First-principles data

the reaction CH3CCHCC* → CH3CCH* + C2* on Mo(321) by RPBE//rev-vdW-DF2 (remark: the barrier may be far too high, as the path may not begin at the reactant's lowest pose) → barrier height from the adsorbed reactant to the transition state 0.93 eV
the reaction AlH2(acac)* → AlH(acac)* + H* on Al/Sc-terminated Al3Sc(111), acac: acetylacetonate by r2SCAN+rVV10//rev-vdW-DF2 (remark: the same calculation in rev-vdW-DF2 missed its lab check) → barrier height from the adsorbed reactant to the transition state 0.21 eV, energy of the activated complex relative to the reactant in the gas phase -1.67 eV
loss of one I atom from adsorbed SiCl3I to the surface, forming SiCl3* and I*, on Si-terminated MoSi2(112) in the tetragonal phase by RPBE//rev-vdW-DF2 (remark: the reactant is unbound in this method, so this means little) → barrier height from the adsorbed reactant to the transition state 0.62 eV
decomposition of surface-bound CH2 to surface-bound CH and hydrogen adatom on Ru(10-11) by r2SCAN+rVV10//rev-vdW-DF2 (remark: the same calculation in rev-vdW-DF2 missed its lab check) → barrier height from the adsorbed reactant to the transition state 0.10 eV